First-principles data

| Formula | Space group | Case | Functional | Work function Φ [eV] |
|---|---|---|---|---|
| hexagonal Hf-Nb-Mn-Zn compound HfNbMn3Zn | P63mc | (10-10) slab | DFT (r2SCAN) | 3.90 |
| Co2Pd4P | P4/mmm | (001) surface | DFT (r2SCAN) | 5.20 |
| V2PdAu2 | Immm | (001) surface | DFT (r2SCAN) | 5.07 |
| orthorhombic Y-Pt-Sn compound YPtSn | Pnma | (101) slab | DFT (r2SCAN) | 3.36 |